Calculated properties

Formula & Space group & System & Theory & Ionization potential [eV] \\
\hline
Na4AgI5 & R-3m & (11-20) surface, 4.5 Å film & r2SCAN & 5.69 \\